Calculated properties

rev-vdW-DF2 predicts that an ordered monolayer of the alkyne C8H6 (R-C≡CH → RCC* + ½ H2, R = phenyl) on unmodified aluminum (111) (molecular coverage 4.15 nm⁻², 2 per periodic cell) has a number of adsorbate–surface bonds averaged over the molecules of 3 per molecule and an average length of the bonds between the molecule's carbon and surface aluminum of 2.09 Å.

rev-vdW-DF2 predicts that an ordered monolayer of the alkene C8H8 (C-H* + R-CH=CH2 → C-CH2CH2R*, R = phenyl) on H-covered diamond(111) with one H per top C site (molecular coverage 5.21 nm⁻², 2 per periodic cell) has a number of adsorbate–surface bonds averaged over the molecules of 1 per molecule and a mean bond length from the molecule's C to the surface's C of 1.59 Å.

rev-vdW-DF2 gives an ordered monolayer of the alkyne C8H6 (R-C≡CH → RCC* + ½ H2, R = phenyl) on unmodified cobalt (0001) (molecular coverage 3.17 nm⁻², 1 per periodic cell) a number of adsorbate–surface bonds averaged over the molecules of 6 per molecule and an average length of the bonds between the molecule's carbon and surface cobalt of 2.01 Å.

rev-vdW-DF2 predicts that an ordered monolayer of the sulfonic acid C6H6O3S (R-SO3H → RSO3* + ½ H2, R = phenyl) on bare TiN(100) (4.48 molecules per nm², 2 per cell) has a number of adsorbate–surface bonds averaged over the molecules of 2 per molecule and an average length of the bonds between the molecule's oxygen and surface titanium of 2.08 Å.

rev-vdW-DF2 predicts that an ordered monolayer of the carboxylic acid C7H6O2 (R-COOH → RCOO* + ½ H2, R = phenyl) on clean ZrN(100) (molecular coverage 3.18 nm⁻², 1 per periodic cell) has a number of adsorbate–surface bonds averaged over the molecules of 2 per molecule and an average length of the bonds between the molecule's oxygen and surface zirconium of 2.20 Å.

rev-vdW-DF2 gives an ordered monolayer of the thiol C6H6S (R-SH → RS* + ½ H2, R = phenyl) on bare Ti(0001) (3.85 molecules per nm², 2 per cell) (remark: r2SCAN+rVV10's magnetism here may be an artefact; a ring has leant over, and binds through its carbons; a packing with broken molecules is lower, so the layer may not last; without spin, though the layer may be magnetic) a number of adsorbate–surface bonds averaged over the molecules of 12 per molecule, an average length of the bonds between the molecule's carbon and surface titanium of 2.34 Å and an average length of the bonds between the molecule's sulfur and surface titanium of 2.49 Å.

rev-vdW-DF2 gives an ordered monolayer of the carboxylic acid C8H8O2 (R-COOH → RCOO* + H*, R = benzyl, H* on a surface anion) on bare monoclinic WO3(001) (3.69 molecules per nm², 2 per cell) (remark: protons moved, so the layer isn't quite the equation's product) a number of adsorbate–surface bonds averaged over the molecules of 1 per molecule and an average length of the bonds between the molecule's oxygen and surface tungsten of 2.25 Å.

rev-vdW-DF2 predicts that an ordered monolayer of the thiol C12H10S (R-SH → RS* + H*, R = biphenyl-4-yl, H* on a surface anion) on bare rutile TiO<sub>2</sub>(110) (molecular coverage 3.49 nm⁻², 2 per periodic cell) (remark: sensitive to the slab's thickness) has a number of adsorbate–surface bonds averaged over the molecules of 1 per molecule and an average length of the bonds between the molecule's sulfur and surface titanium of 2.44 Å.

rev-vdW-DF2 predicts that an ordered monolayer of the amine C6H7N (R-NH2 → RNH2*, R = phenyl) on unmodified nickel (111) (molecular coverage 4.81 nm⁻², 2 per periodic cell) has a number of adsorbate–surface bonds averaged over the molecules of 1 per molecule and an average length of the bonds between the molecule's nitrogen and surface nickel of 2.09 Å.

rev-vdW-DF2 gives an ordered monolayer of the thiol C2H6S (R-SH → RS* + H*, R = ethyl, H* on a surface anion) on clean GaN(10-10) (molecular coverage 2.43 nm⁻², 2 per periodic cell) a number of adsorbate–surface bonds averaged over the molecules of 1.5 per molecule and an average length of the bonds between the molecule's sulfur and surface gallium of 2.41 Å.

rev-vdW-DF2 predicts that an ordered monolayer of the phosphonic acid C7H9O3P (R-PO(OH)2 → RPO3H* + ½ H2, R = benzyl) on unmodified rhodium (111) (molecular coverage 4.02 nm⁻², 2 per periodic cell) has a number of adsorbate–surface bonds averaged over the molecules of 2 per molecule and an average length of the bonds between the molecule's oxygen and surface rhodium of 2.13 Å.

rev-vdW-DF2 predicts that an ordered monolayer of the carboxylic acid C12H24O3 (R-COOH → RCOO* + ½ H2, R = 11-hydroxyundecyl) on unmodified tungsten (110) (molecular coverage 4.72 nm⁻², 1 per periodic cell) (remark: a carboxylate has bent over, and binds through its carbon too) has a number of adsorbate–surface bonds averaged over the molecules of 6 per molecule and an average length of the bonds between the molecule's carbon and surface tungsten of 2.47 Å.